At the r2SCAN+rVV10 level, V₂Ba₃S₇ (P6₃) shows a volume per atom of 26 Å3/atom.